DFT results

## Cs2LiIrBr6 (space group P-3m1)
r²SCAN+rVV10 results
mean Bader charge (Cs): 0.85 e
mean Bader charge (Li): 0.90 e
mean Bader charge (Ir): 0.68 e
mean Bader charge (Br): -0.55 e

## Na3Ce2InS6 (space group C2/m, No. 12)
r2SCAN meta-GGA results
volume: 23.7 Å³/atom